Simulation summary

Compound	System	Functional	Remark	Result
bare (10-10)-oriented GaN surface	ordered monolayer of the thiol C6HF5S (R-SH → RS* + H*, R = pentafluorophenyl, H* on a surface anion), grafting density 3.04 molecules/nm², 1 per simulation cell	r²SCAN+rVV10 on rev-vdW-DF2 geometries	this kind of calculation missed its lab check; such changes were mostly too negative	Φ_coated − Φ_uncoated (step in E_vac at zero band bending) 0.50 eV
amorphous In-Ga-Zn oxide (In:Ga:Zn = 10:1:1)	O atom (bonded to 3 In and 1 Ga; to 4 In without the defect; 3.62 Å from the defect) at interstitial H (charge +1; as a hydroxyl; nearest metals In at 2.8 Å, Zn at 2.8 Å, In at 2.9 Å, Ga at 3.4 Å and In at 3.7 Å)	r2SCAN	not checked against measurements; a learned potential made the glass; includes a lasting rearrangement of the glass; without the cell's charged background, about 0.2 eV higher per unit of positive charge; with the core hole its sign may differ	O 1s XPS binding energy shift (initial-state approximation) referenced to the mean of all O sites in the defect-free film -0.01 eV; defect-induced initial-state shift in the O 1s binding energy of the same atom 0.67 eV
α-cristobalite SiO2(101) surface with 4.9 single silanols/nm²	etch step (*O)2SiCl2 + HCl(g) + H2O(g) → (*O)SiCl3 + *OH + H2O(g) (HCl breaking the Si-O back bond, with H2O as the proton's relay; once the site has reacted with 1 HCl), in-plane cell area of 1.63 nm²	r²SCAN+rVV10	-	slab HOMO energy vs. vacuum before the reaction step -8.18 eV; E_LUMO − E_vac of the slab before reaction -1.59 eV; vacuum-referenced energy of the slab's highest occupied state after reaction and desorption of any volatile product -7.93 eV; vacuum-referenced energy of the slab's lowest unoccupied state after reaction and desorption of any volatile product -1.59 eV
amorphous In-Ga oxide (In:Ga = 3:1)	In atom (bonded to 5 O at 2.06 to 2.25 Å), defect-free, quenched sample 6	r2SCAN	such values missed their lab check, which had only other elements; a learned potential made the glass	¹¹⁵In quadrupolar coupling constant C_Q 228 MHz; quadrupole asymmetry parameter η 0.55